Crystal & Symmetry & Functional & Remark & Energy relative to the P1 phase [meV atom⁻¹] \\
\hline
fluorite-type SiO$_{2}$ & Fm$\bar{3}$m, No. 225 & rigid-ion Morse (force field) & - & 1001 \\
AlSb & Pa$\bar{3}$, No. 205 & r²SCAN & doubtful: it includes the strain energy of another functional's geometry & -251.5 \\
ordered Ge$_{0.125}$Si$_{0.875}$ & P$\bar{4}$3m, No. 215 & GFN1-xTB (tight binding) & - & -3.23 \\